r²SCAN-D4//ωB97X-D3(BJ) run on gaseous Ir(C2H5)F5 (remark: strong spin-orbit coupling is left out) finished: energy of the doublet relative to the quartet = 48.4 kJ/mol
ωB97M(2)//PBE0-D3(BJ) run on gaseous Co(Me-amd)2, Me-amd: N,N'-dimethylacetamidinate (remark: a ground state's spin is unsure) finished: energy of the doublet relative to the quartet = -19.6 kJ/mol
PW6B95-D3(BJ)//ωB97X-D3(BJ) run on gaseous Ir(CH3O)F5 (remark: the doublet is spin-contaminated, so the true gap may be twice this; strong spin-orbit coupling is left out) finished: energy of the doublet relative to the quartet = 33.3 kJ/mol
r²SCAN-D4//ωB97X-D3(BJ) run on gaseous ReCl4 (remark: strong spin-orbit coupling is left out) finished: energy of the doublet relative to the quartet = 31.2 kJ/mol
PW6B95-D3(BJ)//ωB97X-D3(BJ) run on gaseous Co(NHSi(NH2)3)Cp (remark: a ground state's spin is unsure) finished: energy of the doublet relative to the quartet = 2.4 kJ/mol
ωB97M-V//PBE0-D3(BJ) run on gaseous Co(hfac)2, hfac: hexafluoroacetylacetonato finished: energy of the doublet relative to the quartet = 41.3 kJ/mol
ωB97M-V//ωB97X-D3(BJ) run on gaseous Ir(HCOO)F5 (remark: the doublet is spin-contaminated, so the true gap may be twice this; strong spin-orbit coupling is left out) finished: energy of the doublet relative to the quartet = 30.4 kJ/mol
ωB97M(2)//PBE0-D3(BJ) run on gaseous Co(iPr-amd)2, iPr-amd: N,N'-diisopropylacetamidinato finished: energy of the doublet relative to the quartet = 22.6 kJ/mol